Simulation summary

bare W(110), reaction iPrOH → OiPr* + H* (by O-H scission; iPrOH = isopropanol), 1.13 nm² cell, gas at 10 Pa by transition-state theory on r2SCAN+rVV10 (remark: this method missed its lab check on sticking probabilities) -> log10 of the site-normalized net reaction rate in s⁻¹ at 150 °C, with competing channels neglected 4.5, log10 of the site-normalized net reaction rate in s⁻¹ at 250 °C, with competing channels neglected 4.5, log10 of the site-normalized net reaction rate in s⁻¹ at 350 °C, with competing channels neglected 4.4, log10 of the site-normalized net reaction rate in s⁻¹ at 450 °C, with competing channels neglected 4.4
amorphous oxide with a metal composition of In:Ga:Zn = 2:1:1, Zn atom (bonded to 4 O; 3.98 Å from the defect) at an O vacancy holding one H (charge +1; as H on metal; the missing O was bonded to 4 In; nearest metals In at 2.0 Å, In at 2.3 Å, In at 2.5 Å, In at 2.7 Å and In at 3.6 Å) by HSE06 on r2SCAN geometries (remark: such values missed their lab check; a learned potential made the glass) -> ⁶⁷Zn quadrupole coupling C_Q (eQV_zz/h) 18.6 MHz
polar Pca2₁ phase of HfO2 with 6.25 cat.% La and compensating vacancies on 1.56% of O sites, (001) epitaxial film, +3% biaxial strain, alloy modeled by one Hf30La2O63 SQS by r2SCAN+rVV10 (remark: not checked against measurements) -> lattice parameter a 5.421 Å, lattice constant b 5.195 Å, c 5.013 Å
pristine Mo(110), reaction AlEt3 → C6H14Al* + H* (by C-H scission; AlEt3 = triethylaluminium) at a full inhibitor layer of aniline (bound by aniline → C6H6N* + ½ H2; 2.6 per nm²), 1.54 nm² of surface per supercell by optB88-vdW//r2SCAN+rVV10 (remark: not checked against measurements; other bonds change too) -> ΔE, separated reactants → adsorbed products 0.22 eV